Computed values

tetragonal SnSi7 [I-42m]
functional: PBE
vt (polycrystal): 4.292 km s⁻¹
Debye temperature ΘD from the average sound velocity: 504.3 K

hcp Co [P63/mmc]
functional: PBEsol
vt (polycrystal): 3.607 km s⁻¹
Debye temperature ΘD from the average sound velocity: 549.2 K
measured: transverse speed of sound 3.04 km/s, Debye temperature 452 K (hcp, 0 K, calorimetric)

cubic ScInN2 [Fd-3m]
functional: MACE-MPA-0+D3(BJ) (machine-learned potential)
vt (polycrystal): 4.157 km s⁻¹
Debye temperature ΘD from the average sound velocity: 602.2 K

anatase TiO2
functional: LDA+U
vt (polycrystal): 4.182 km s⁻¹
Debye temperature ΘD from the average sound velocity: 620.2 K
measured: TiO2 (rutile, P42/mnm): transverse speed of sound 5.04 km/s (isotropic polycrystalline average), Debye temperature 752 K (350 to 700 K, calorimetric, average from high-temperature heat capacity, heat capacity Debye fit)

orthorhombic Pb2ScNbO6 [Amm2]
functional: PBEsol
vt (polycrystal): 2.493 km s⁻¹
Debye temperature ΘD from the average sound velocity: 346.5 K

rhombohedral Sc2InAlN4 [R3m], R3m order with 30% unlike pairs
functional: PET-MAD-S 1.6 (machine-learned potential)
vt (polycrystal): 4.966 km s⁻¹
Debye temperature ΘD from the average sound velocity: 740.3 K

HfZr3O8 [C2/c]
functional: SevenNet-0+D3(BJ) (machine-learned potential)
vt (polycrystal): 2.795 km s⁻¹
Debye temperature ΘD from the average sound velocity: 416.1 K

rhombohedral AlIn [R-3m]
functional: PBEsol
vt (polycrystal): 1.074 km s⁻¹
Debye temperature ΘD from the average sound velocity: 131.6 K